First-principles data

Task: estimate the DFT (r2SCAN) result for MgPd$_{6}$Ga (space group #65).
Answer: net magnetic moment 0.0 μB/atom